compound  symmetry  case  theory  remark  isotropic hf interaction constant a of ⁶⁹Ga [MHz]  ⁶⁹Ga anisotropic hyperfine parameter b (A∥ = a + 2b) [MHz]
wurtzite GaN  P63mc  interstitial Au, charge 0, spin 1/2, about C1 symmetry, nucleus: Ga with 4 N at 1.93 to 1.95 Å, 4.92 Å from the atom with the most spin  PBEsol on HSE06 geometries  the isotropic part lacks core polarization  103  3.86